Calculated properties

compound & space group & system & method & remark & result \\
\hline
Ga1 N1 & - & Zn$_{\mathrm{i}}$ diffusion, path: the lowest for long-range travel within one plane, charge +2 & r²SCAN & a rival form or path lies close; not checked against measurements & energy barrier to migration with the cell volume changed hydrostatically by -1.5% 1.148 eV; energy barrier to migration with the cell volume changed hydrostatically by +1.5% 0.998 eV; migration energy at -2% biaxial strain in the (001) plane 1.171 eV; migration energy at +2% biaxial strain in the (001) plane 0.968 eV; minimum hopping barrier among orientations at ε = -1% under uniaxial stress σ ∥ [100] 1.037 eV; minimum hopping barrier among orientations at ε = +1% under uniaxial stress σ ∥ [100] 1.022 eV \\
4H-SiC & P63mc & Ge migration by the vacancy mechanism, path: the lowest for long-range travel, on Si's site, paired with a vacancy of Si, charge 0 & r²SCAN & a rival form or path lies close; the pair may not be bound; the supercell may bias an open shell's anisotropy; not checked against measurements & energy barrier to migration with the cell volume changed hydrostatically by -1.5% 4.905 eV; energy barrier to migration with the cell volume changed hydrostatically by +1.5% 4.459 eV; migration energy at -2% biaxial strain in the (001) plane 5.311 eV; migration energy at +2% biaxial strain in the (001) plane 4.297 eV; minimum hopping barrier among orientations at ε = -1% under uniaxial stress σ ∥ [100] 4.830 eV; minimum hopping barrier among orientations at ε = +1% under uniaxial stress σ ∥ [100] 4.593 eV \\
sapphire (Al$_2$O$_3$) & - & oxygen-vacancy-assisted migration of oxygen-site carbon, path: the lowest for long-range travel, charge 0 & r²SCAN & a rival form or path lies close; not checked against measurements & energy barrier to migration with the cell volume changed hydrostatically by -1.5% 3.051 eV; energy barrier to migration with the cell volume changed hydrostatically by +1.5% 2.857 eV; migration energy at -2% biaxial strain in the (001) plane 3.793 eV; migration energy at +2% biaxial strain in the (001) plane 2.221 eV; minimum hopping barrier among orientations at ε = -1% under uniaxial stress σ ∥ [100] 3.028 eV; minimum hopping barrier among orientations at ε = +1% under uniaxial stress σ ∥ [100] 2.800 eV \\
Ge & - & Ta$_{\mathrm{i}}$ diffusion, path: the lowest for long-range travel, charge +2 & r²SCAN & this method missed its lab check & energy barrier to migration with the cell volume changed hydrostatically by -1.5% 1.413 eV; energy barrier to migration with the cell volume changed hydrostatically by +1.5% 1.216 eV; diffusion barrier with -2% equibiaxial strain applied in the (001) plane (most favourable orientation) 1.468 eV; diffusion barrier with +2% equibiaxial strain applied in the (001) plane (most favourable orientation) 1.128 eV; minimum hopping barrier among orientations at ε = -1% under uniaxial stress σ ∥ [110] 1.344 eV; minimum hopping barrier among orientations at ε = +1% under uniaxial stress σ ∥ [110] 1.258 eV \\
ferroelectric orthorhombic HfO$_2$ & - & hafnium-vacancy-assisted migration of hafnium-site tungsten, path: the lowest for long-range travel along one line, charge -2 & r²SCAN & a rival form or path lies close; not checked against measurements & energy barrier to migration with the cell volume changed hydrostatically by -1.5% 2.915 eV; energy barrier to migration with the cell volume changed hydrostatically by +1.5% 2.940 eV; migration energy at -2% biaxial strain in the (001) plane 2.596 eV; migration energy at +2% biaxial strain in the (001) plane 3.260 eV; E$_m$ under [100] uniaxial stress at -1% strain 2.943 eV; E$_m$ under [100] uniaxial stress at +1% strain 2.908 eV \\
orthorhombic NiSi & Pnma & silicon-vacancy-assisted migration of silicon-site germanium, path: the lowest for long-range travel along one line & GGA-PBEsol & a rival form or path lies close; not checked against measurements & energy barrier to migration with the cell volume changed hydrostatically by -1.5% 1.706 eV; energy barrier to migration with the cell volume changed hydrostatically by +1.5% 1.534 eV; migration energy at -2% biaxial strain in the (001) plane 1.750 eV; migration energy at +2% biaxial strain in the (001) plane 1.440 eV; E$_m$ under [100] uniaxial stress at -1% strain 1.675 eV; E$_m$ under [100] uniaxial stress at +1% strain 1.562 eV \\
zinc-blende BN & - & Mg$_{\mathrm{i}}$ diffusion, path: the lowest for long-range travel, charge +2 & r²SCAN & a rival form or path lies close; not checked against measurements & energy barrier to migration with the cell volume changed hydrostatically by -1.5% 1.485 eV; energy barrier to migration with the cell volume changed hydrostatically by +1.5% 1.222 eV; diffusion barrier with -2% equibiaxial strain applied in the (001) plane (most favourable orientation) 1.581 eV; diffusion barrier with +2% equibiaxial strain applied in the (001) plane (most favourable orientation) 1.042 eV; minimum hopping barrier among orientations at ε = -1% under uniaxial stress σ ∥ [110] 1.278 eV; minimum hopping barrier among orientations at ε = +1% under uniaxial stress σ ∥ [110] 1.131 eV \\
hexagonal La2O3 & P-3m1 & Ar migration by the interstitial mechanism, path: the lowest for long-range travel within one plane, charge 0 & r²SCAN & a rival form or path lies close; not checked against measurements & energy barrier to migration with the cell volume changed hydrostatically by -1.5% 1.185 eV; energy barrier to migration with the cell volume changed hydrostatically by +1.5% 0.631 eV; migration energy at -2% biaxial strain in the (001) plane 0.276 eV; migration energy at +2% biaxial strain in the (001) plane 1.429 eV; minimum hopping barrier among orientations at ε = -1% under uniaxial stress σ ∥ [100] 0.745 eV; minimum hopping barrier among orientations at ε = +1% under uniaxial stress σ ∥ [100] 0.872 eV \\
Ta & Im$\bar{3}$m & tantalum-vacancy-assisted migration of tantalum-site manganese, path: the lowest for long-range travel & GGA-PBEsol & this method missed its lab check & energy barrier to migration with the cell volume changed hydrostatically by -1.5% 1.679 eV; energy barrier to migration with the cell volume changed hydrostatically by +1.5% 1.549 eV; diffusion barrier with +2% equibiaxial strain applied in the (110) plane (most favourable orientation) 1.471 eV; minimum hopping barrier among orientations at ε = -1% under uniaxial stress σ ∥ [100] 1.624 eV; minimum hopping barrier among orientations at ε = +1% under uniaxial stress σ ∥ [100] 1.601 eV \\
sinoite (Si$_2$N$_2$O) & - & Mg$_{\mathrm{i}}$ diffusion, path: the lowest for long-range travel along one line, charge +2 & r²SCAN & not checked against measurements & energy barrier to migration with the cell volume changed hydrostatically by -1.5% 0.755 eV; energy barrier to migration with the cell volume changed hydrostatically by +1.5% 0.496 eV; migration energy at -2% biaxial strain in the (001) plane 0.898 eV; migration energy at +2% biaxial strain in the (001) plane 0.403 eV; E$_m$ under [100] uniaxial stress at -1% strain 0.598 eV; E$_m$ under [100] uniaxial stress at +1% strain 0.654 eV \\
ordered Hf$_{0.5}$Zr$_{0.5}$O$_2$ & Pc & Br$_{\mathrm{i}}$ diffusion, an ordered alloy, path: the lowest for long-range travel along one line, charge +1 & r²SCAN & a rival form or path lies close; not checked against measurements & energy barrier to migration with the cell volume changed hydrostatically by -1.5% 1.099 eV; energy barrier to migration with the cell volume changed hydrostatically by +1.5% 1.155 eV; migration energy at -2% biaxial strain in the (001) plane 0.858 eV; migration energy at +2% biaxial strain in the (001) plane 1.342 eV; E$_m$ under [100] uniaxial stress at -1% strain 1.092 eV; E$_m$ under [100] uniaxial stress at +1% strain 1.158 eV \\
Rh & - & rhodium-vacancy-assisted migration of rhodium-site niobium, path: the lowest for long-range travel & GGA-PBEsol & a rival form or path lies close; this method missed its lab check & energy barrier to migration with the cell volume changed hydrostatically by -1.5% 2.094 eV; energy barrier to migration with the cell volume changed hydrostatically by +1.5% 1.936 eV; diffusion barrier with -2% equibiaxial strain applied in the (111) plane (most favourable orientation) 2.096 eV; diffusion barrier with +2% equibiaxial strain applied in the (111) plane (most favourable orientation) 1.821 eV; minimum hopping barrier among orientations at ε = -1% under uniaxial stress σ ∥ [100] 1.959 eV; minimum hopping barrier among orientations at ε = +1% under uniaxial stress σ ∥ [100] 1.885 eV \\